Computed values

Mn2SnO6 (space group P42/mnm, no. 136) was studied in r2SCAN+rVV10, where its largest atomic moment equals 2.45 μB, its magnetisation equals 0.00 T and its lead of parallel spins over the best other order equals -42.8 meV per magnetic atom.
Within r2SCAN+rVV10, LiCoSeCl (space group P4/nmm) is found to have a density of 4.15 g/cm³, a cohesive energy of 3.78 eV/atom and a states at Fermi level of 0.349 per eV per atom.
K2AgBi (space group Cmcm) was studied in r2SCAN+rVV10, where its density equals 4.72 g/cm³, its energy above competing phases equals -17 meV/atom and its cohesive energy equals 2.29 eV/atom.
TlInO2F2 (space group Fdd2, no. 43) was studied in DFT-r2SCAN, where its density equals 8.07 g/cm³, its energy above competing phases equals -3 meV/atom and its cohesive energy equals 3.83 eV/atom.